Computed values

Zn$_2$HgSn$_2$Te$_5$ in #160 by PBEsol -> formation energy per atom -0.16 eV/atom
Bi$_2$SnBa$_2$ in #36 by LDA (remark: doubtful: it includes the strain energy of another functional's geometry) -> formation energy per atom -0.79 eV/atom
Co$_3$PtNbTa in #160 by MACE-MPA-0 (machine-learned potential) -> formation energy per atom -0.25 eV/atom
Al$_7$Cu$_5$ in #38 by HSE06 -> formation energy per atom -0.10 eV/atom
InAu$_6$Pd in #139 by PET-OMat-S (machine-learned potential) -> formation energy per atom -0.15 eV/atom
PdSr$_3$La in #107 by r²SCAN+SOC -> formation energy per atom -0.21 eV/atom
Nb$_3$TiSi$_2$Sn$_2$ in #187 by AM05 (remark: doubtful: it includes the strain energy of another functional's geometry) -> formation energy per atom -0.30 eV/atom
Pt$_4$CoGe$_3$ in #139 by SOGGA -> formation energy per atom -0.19 eV/atom
Ni$_3$Nb$_5$ in #123 by PBEsol -> formation energy per atom -0.13 eV/atom
FeLi$_4$N$_2$ in #71 by PBEsol -> formation energy per atom -0.31 eV/atom
Zn$_2$SnSeS$_2$ in #12 by vdW-DF2 (remark: doubtful: it includes the strain energy of another functional's geometry) -> formation energy per atom -0.46 eV/atom
WCrP$_8$ in #5 by HSE06 (remark: doubtful: it includes the strain energy of another functional's geometry) -> formation energy per atom -0.23 eV/atom